Simulation summary

[rigid-ion Morse (force field)] O₁₀Sn₃Ti₂ (space group P4̄2₁m): B0 = 215 GPa
[DFT-PBE] O₆PbSn₂Sr (space group P4/mmm): effective mass of electrons = 0.24 m0
[DFT-PBEsol] yuanjiangite (AuSn), +2% strain along [112̄0], no Poisson relaxation: electronic DOS in a window of about ±0.2 eV centered on the Fermi energy = 0.325 states/eV per atom, average band velocity magnitude at EF = 11.35 10⁵ m/s, strain energy = 2.878 meV atom⁻¹, stress along the uniaxial loading direction (positive for tension) = 2.093 GPa
[DFT-PBE] GaAlAs2 (space group P3m1), +2.4% biaxial strain in the (0001) plane: volume per atom = 24.6 Å^3/atom